[DFT (PBEsol)] 2-ML-thick Ta film grown pseudomorphically on Mo(110) (remark: the added element's arrangement is assumed): WF = 5.1 eV
[rev-vdW-DF2] tantalum disilicide (TaSi2) (P6422, #181), (11-21) face, outer planes as cut: TaSi2/Si/TaSi/Si at depths of 0.0/0.3/0.4/1.8 Å (remark: not checked against measurements): WF = 4.5 eV [experiment: TaSi2 (P6222): work function = 4.71 eV (298 K)]